Computed values

When Sr₂CdH₆ (space group I4/mmm) is calculated with WC, the computed minimum direct energy gap is 1.891 eV.

We ran hybrid DFT (HSE06) on PbSiO₃ (space group Amm2) and found that its computed band gap Eg is 2.3 eV.